DFT results

Formula  Symmetry  Functional  Result
Hg2Mo2TeO9  P2_1/c, #14  r²SCAN + SOC  spin splitting of the valence band 0.00 meV; valence-band spin-splitting coefficient α 0.00 eV Å; spin splitting of the conduction band 0.00 meV; CB spin-splitting coefficient α 0.00 eV Å
Sc6PdAl5  Cmmm, #65  DFT (r2SCAN)  Sc 3d contribution to N(EF) in states per eV per Sc atom 0.79; Pd 4d contribution to N(EF) in states per eV per Pd atom 0.74; Al 3p contribution to N(EF) in states per eV per Al atom 0.24
Y2MnO2Se2  C2/m, #12  DFT (r2SCAN)  volume 18.0 Å3/atom
Ho2FeC4  Ibam, #72  DFT (r2SCAN)  shear modulus of elasticity 72.0 GPa; Young modulus 188 GPa; Poisson's ratio ν 0.30; ρ 8.16 g/cm^3; hydrostatic bulk modulus 155 GPa; AU 1.1
RbBrCl6  C2/m, #12  r²SCAN+rVV10  convex hull distance ΔE_hull 40 meV atom⁻¹; atomisation energy per atom 1.97 eV/atom; ρ 2.55 g/cm^3
Co2Ir  C2/m, #12  DFT (r2SCAN)  volume 12.2 Å3/atom
Sr4AuN2  Cmcm, #63  r²SCAN+rVV10  interband part of Im ε(ω) at a photon energy of 0.5 eV 6.7; interband part of Im ε(ω) at a photon energy of 0.75 eV 2.9; interband part of Im ε(ω) at a photon energy of 1 eV 2.6; interband part of Im ε(ω) at a photon energy of 1.25 eV 3.5; interband part of Im ε(ω) at a photon energy of 1.5 eV 7.9; interband part of Im ε(ω) at a photon energy of 2 eV 9.9
CeCdPN  R-3m, #166  DFT (r2SCAN)  formation energy from the elements -1.05 eV/atom
Tm3Ir3Ga8  Immm, #71  DFT (r2SCAN)  shortest Ga–Ga distance 2.50 Å; Ir–Ga nearest-neighbor distance 2.54 Å; Tm–Ir nearest-neighbor distance 2.91 Å; Tm–Ga nearest-neighbor distance 2.99 Å
C10H6BrNO2  P-1  r²SCAN + SOC  spin splitting of the valence band 0.00 meV; valence-band spin-splitting coefficient α 0.00 eV Å; spin splitting of the conduction band 0.00 meV; CB spin-splitting coefficient α 0.00 eV Å
Y3Hf3Rh9Si2  P-62m, #189  DFT (r2SCAN)  shear modulus of elasticity 75.7 GPa; Young modulus 198 GPa; Poisson's ratio ν 0.31; ρ 10.2 g/cm^3; hydrostatic bulk modulus 171 GPa; AU 0.03
NaScVCl6  P-31c, #163  r²SCAN+U  electron effective mass mn* (density of states) 15 m_e; effective density of states in the conduction band at room temperature 1.5e+21 cm^-3; CB1–CB2 separation within the CBM spin channel 0.00 eV; energy separation to the opposite-spin conduction band minimum 0.04 eV; hole effective mass 22 m_e; density of states effective mass of holes 18 m_e